IrH(CO)4/CH3CH2OH thermal ALD process for Ir on Ir(111), doses: 10 Pa for 2 s then 100 Pa for 10 s, with 5 s purges
functional: a mean-field microkinetic model on r2SCAN+rVV10//rev-vdW-DF2 (worse than guessing on published processes)
remark: this model missed its lab check; the model has no sink for the precursor's carbon, so any that stays limits growth; unlimited, CVD-like growth from an endless supply of gas, with solid C favoured
net Ir growth per cycle (200 °C): 300 atoms/nm²
net Ir growth per cycle (300 °C): 32000 atoms/nm²
net Ir growth per cycle (400 °C): 120000 atoms/nm²

thermal ALD recipe for IrSi (pulse order: IrH(PF3)4, Si2H6) on IrSi(011) with Si surface termination (b < a < c cell), doses: 10 Pa for 2 s then 100 Pa for 10 s, with 5 s purges
functional: a mean-field microkinetic model on rev-vdW-DF2 (worse than guessing on published processes)
remark: this model missed its lab check; growth from the precursor alone may be false; saturation is unsure, as dense layers rebuild the surface; no growth of IrSi; that may be false, as this functional puts deposition too far uphill
net Ir growth per cycle (100 °C): 0.00 atoms/nm²
net Si growth per cycle (100 °C): 0.00 atoms/nm²